Computed values

crystal, symmetry, method, result, experiment
Sm5YN4, P2/c, r²SCAN, density 7.46 g/cm3; energy above the lowest-energy combination of other phases 58 meV per atom; density of states at the Fermi energy 0.29 per eV per atom, -
gallium(III) antimonide-I, -, r2SCAN+rVV10, density 5.59 g/cm3; energy above the lowest-energy combination of other phases -206 meV per atom; energy of cohesion 3.12 eV/atom, "density 5.61 g/cm³ (300 K), cohesive energy 580 kJ/mol (zinc blende)"